First-principles data

The reaction Si-N + CH3OH → Si-OCH3 + H-N of one molecule with one Si-N bond in amorphous SiN:H containing 20 at.% hydrogen (modeled as Si44N62H26) (at one 1.79 Å bond picked for a low transition state, with the attacked Si bonded to 1 H and 3 N, and the leaving N to 1 H and 2 Si at angles of 119° and 126° to the bond) was studied in r2SCAN+rVV10 (remark: not checked against measurements; the glass is a bond-switching model; includes a lasting rearrangement of the glass), where its reactant complex energy with respect to the isolated molecule and the empty glass equals -0.30 eV.
Within DFT (r2SCAN), a Si dangling bond bonded to two O atoms and one Si atom near the interface between SiO2 and Si(001) in model 2 (0.9 Å into the amorphous SiO2 from interface 1, total charge 0, reaction: Si-H + HCl → Si-Cl + H2) (remark: one path at one site in one model; only H's modes are counted; not checked against measurements) is found to have a ZPE(TS) − ZPE(initial state), H isotope of -0.074 eV, a ZPE correction to Ea,fwd with D in place of H of -0.052 eV, a ZPE(transition state) − ZPE(final state) for hydrogen of -0.061 eV, a zero-point energy correction to the reverse barrier for deuterium of -0.043 eV, a ΔZPE of reaction for H of -0.013 eV and a zero-point energy correction to the reaction energy, with deuterium of -0.009 eV.
Within r2SCAN-D4//ωB97X-D3(BJ), the gas-phase dissociative electron attachment e⁻ + BCl2(dmae) → BCl(dmae)⁻ (as loosely held pieces) + Cl (dmae: 2-dimethylaminoethoxo) (remark: not checked against measurements) is found to have a thermochemical threshold at 0 K of 4.46 eV.
Within rev-vdW-DF2, the band of the antisymmetric C-H stretch of CH2 bonded to C and Si (mixed with the antisymmetric C-H stretch of CH2 bonded to two C; one mode per cell) at the reacting site after the step O-H* + Si(nPr)Cl3 → O-Si(nPr)Cl2* + HCl on hydroxylated (101) face of α-cristobalite SiO2 with 4.9 OH nm⁻² present as single silanols (cell area 1.6 nm²) (remark: such values missed their lab check in r2SCAN+rVV10; the product may have lower forms) is found to have a harmonic vibrational wavenumber ν̃ of 2957 cm-1.
Within DFT (r2SCAN), an In atom (neighbours O at 2.07, 2.14, 2.15 and 2.22 Å; nearest metal Ga at 3.05 Å; 2.13 Å from the defect) with the most spin in its sphere at an O vacancy (charge +1; the missing O was bonded to 4 In; nearest metals In at 2.1 Å, In at 2.2 Å, In at 2.4 Å, In at 2.5 Å and Ga at 3.4 Å) in a-InGaO (In:Ga = 2:1) (remark: a learned potential made the glass; it may ionize in a larger cell; this form is never the stable one in HSE06) is found to have a s contribution to the local spin moment in the PAW sphere of 0.048 electrons, a np↑ − np↓ within the atomic PAW sphere of 0.029 electrons and a d spin density integrated over the atom's PAW sphere of 0.006 electrons.
Within r2SCAN-D4/SMD//B3LYP-D4, the aqueous-phase hydrolysis of the Si-N linkage by water in the Si(NH2)3-NHBH2 cluster representing SiBN (associative reaction in pure water with 3 more waters included explicitly) (remark: this method missed its lab check) is found to have a ΔGRC relative to isolated reactants (T = 25 °C) of 7.9 kJ mol⁻¹, a G(TS1) − G(separated reactants) for Si–O formation at 25 °C of 65.0 kJ mol⁻¹, a free-energy difference at 25 °C (first intermediate, an adduct, minus separated reactants) of -18.1 kJ mol⁻¹, a free energy of the second transition state (Si–O bond formation and hydrogen transfer) with respect to the isolated reactants at 25 °C of 59.9 kJ mol⁻¹, a ΔG of the second intermediate vs. separated reactants (adduct, 25 °C) of -21.4 kJ mol⁻¹ and a ΔG‡ for Si-N cleavage with H transfer via TS3 measured from the separated reactants at 25 °C of 55.9 kJ mol⁻¹.
PtIn (space group C2/m) (r2SCAN-relaxed structure, b < c < a) was studied in PBEsol + Boltzmann transport with a constant mean free path (remark: not checked against measurements), where its transverse orbital magnetoresistance ratio averaged over three axes for field times mean free path of 100 T nm equals 2.3 %, its transverse orbital magnetoresistance ratio averaged over three axes for field times mean free path of 1000 T nm equals 57 %, its orbital LMR at B × MFP = 100 T nm (mean of three axes) equals 1.4 % and its orbital LMR at B × MFP = 1000 T nm (mean of three axes) equals 30 %.
the gas-phase dissociative electron attachment e⁻ + YH(vinyl)2 → YH(vinyl)⁻ + C2H3 was studied in PBE0-D3(BJ)//ωB97X-D3(BJ) (remark: not checked against measurements), where its thermochemical threshold at 0 K equals 2.75 eV.
Within DFT (r2SCAN), an O atom (bonded to 1 In, 1 Ga and 2 Zn; 3.44 Å from the defect) at an O vacancy (charge +2; the missing O was bonded to 2 Ga and 1 Zn; nearest metals Zn at 2.6 Å, Ga at 3.0 Å, Zn at 3.1 Å, Ga at 3.1 Å and In at 3.1 Å) in amorphous InGaZnO_x (In/Ga/Zn molar ratio 1/1/4) (remark: not checked against measurements; a learned potential made the glass; includes a lasting rearrangement of the glass; without the cell's charged background, about 0.2 eV higher per unit of positive charge; with the core hole its sign may differ) is found to have an O 1s binding energy shift in the initial-state approximation, relative to the O mean in the pristine film of 0.36 eV and an initial-state oxygen 1s core-electron binding energy minus that of the same atom without the defect of -0.18 eV.
Within r2SCAN+rVV10, MoO2Br2 adsorbed on a full inhibitor layer of aniline (bound by aniline → C6H6N* + ½ H2; 4.5 per nm²) on clean TiN(100) (1.78 nm² supercell) (remark: not checked against measurements; it binds more strongly between the inhibitors; its electronic state is in doubt) is found to have a molecular adsorption energy, E(surface + molecule) − E(surface) − E(molecule) of -0.44 eV.
the reaction Ru(CH2CHCHCH2)(PhEt)* + O* → Ru(PhEt)* + CH2CHCHCH2O* on Ru(0001) (PhEt: ethylbenzene) was studied in rev-vdW-DF2 (remark: this method missed its lab check; only an estimate, as no saddle converged), where its reaction barrier referenced to the separately adsorbed reactants equals 1.95 eV.
Ru_i in amorphous Hf2Si2O5N2 (q = +3, ensemble mean over amorphous models, lowest-energy site in each) was studied in DFT (r2SCAN) (remark: this method missed its lab check; a learned potential made the glass), where its distance from Ru to its nearest neighbor equals 1.96 Å.
An O atom (bonded to 1 Ga and 2 Zn; 3.02 Å from the defect) at an O vacancy (charge +2; the missing O was bonded to 2 Ga and 1 Zn; nearest metals Ga at 2.3 Å, Ga at 2.8 Å, Zn at 3.4 Å and In at 4.0 Å) in reduced-density amorphous InGaZnO4 (ρ = 5.24 g cm⁻³) was studied in LAK on r2SCAN geometries (remark: such values missed their lab check; a learned potential made the glass), where its ¹⁷O C_Q equals 4.44 MHz.
Within r2SCAN+rVV10, EtSH adsorbed on bare monoclinic HfO2(001) (non-dissociative adsorption, θ = 0.95 nm⁻²) (remark: the surface is metastable, as it has a lower form; at best metastable, as a reacted form is lower in r2SCAN+rVV10) is found to have a surface deformation energy of 0.19 eV, a distortion energy of the adsorbate, E_dist,ads of 0.05 eV, an adsorbate-slab interaction energy, excluding deformation energies of -1.52 eV and an adsorption energy contribution from nonlocal vdW correlation of -0.31 eV.
The reaction SiH2Cl* → SiHCl* + H* (decomposition of an adsorbed fragment; the group's H moves to a surface Si atom that is three or more bonds from its site, and its Si atom bonds to a surface Si atom that is two bonds from its site) at the two atoms of one dimer (Si-SiH2Cl and Si-Cl) on otherwise bare Si(001)-(2×1) (2.36 nm² surface cell) was studied in r2SCAN+rVV10 (remark: this method missed its lab check on barriers; a bare dimer is flat rather than buckled in some state; a spin crossing wasn't calculated), where its energy barrier equals 0.91 eV and its activation energy for the back reaction equals 1.58 eV.
Within r2SCAN-D4//ωB97X-D3(BJ), the gas-phase abstraction Rh(EtCp)(chd) + H → Rh(cyclo[C(CHCH3)CHCHCHCH])(chd) + H2 (chd: 1,3-cyclohexadiene) (remark: the same calculation in ωB97M-V missed its lab check on transition metals' reaction enthalpies) is found to have a heat of reaction ΔH at 298 K of -83.0 kJ mol⁻¹.